Computed values

- FeNbF6 (iron niobium fluoride) (Fm-3m, #225): DFT-r2SCAN (remark: doubtful: the cells may be in different spin or electronic states, so their differences needn't come from the stated change) density of states within about 0.2 eV of the Fermi level 0.597 states/eV per atom, largest spin moment on one atom 3.696 μB
- NaLa2RbTe4 (sodium lanthanum rubidium telluride) (P2/m, #10): B3LYP bulk modulus 24 GPa
- Sc4AlGaN2 (scandium aluminum gallium nitride) (P-6m2, #187), on the lattice of Sc4InGaN2: DFT-PBEsol resistivity from phonons at 300 K (in the basal plane) 27.97 μΩ cm, electron-phonon coupling constant λ 0.670, electrons' mean free path at 300 K 3.770 nm
- α-mercuric sulfide, +0.75% uniaxial strain along [0001]: r2SCAN+D3(BJ) mean transverse strain -0.250 %
- Ti3CoPt2Ge3 (titanium cobalt platinum germanide) (R32, #155): PET-OMat-S (machine-learned potential) transverse speed of sound in a polycrystal 2.634 km/s, elastic Debye temperature 356.1 K
- scandium monosulphide (P6_3/mmc, #194): WC density of states within about 0.2 eV of the Fermi level 0.597 states/eV per atom, mean Fermi velocity 3.987 10⁵ m/s
- GdAuF6 (gadolinium gold fluoride) (R-3, #148): DFT-PBEsol elastic constant C44 19.42 GPa, largest spin moment on one atom 6.784 μB, Poisson's ratio (Hill average) -0.032, longitudinal speed of sound in a polycrystal 2.010 km/s, transverse speed of sound in a polycrystal 1.443 km/s, elastic Debye temperature 176.9 K
- In6As5Sb (P-4m2, #115): DFT-PBEsol (remark: without LO-TO splitting) highest zone-center phonon frequency 219 cm-1